Q: What does r²SCAN give for MgTaCo4 (F-43m)?
A: The principal component of the electric field gradient at the magnesium site is 0.00 ×10²¹ V/m², the principal component of the electric field gradient at the tantalum site is 0.00 ×10²¹ V/m², the principal component of the electric field gradient at the cobalt site is -4.51 ×10²¹ V/m², the asymmetry parameter of the electric field gradient at Co is 0.00, the size of the Co NMR quadrupolar coupling C_Q is 45.8 MHz and the highest pure quadrupole resonance frequency of cobalt is 9.82 MHz.

Q: What does r2SCAN+U give for FeSnIrO6 (P-31c, trigonal)?
A: The local magnetic moment on Fe is 4.03 μ_B, the local magnetic moment on Ir is -0.72 μ_B and the local magnetic moment on O is -0.05 μ_B.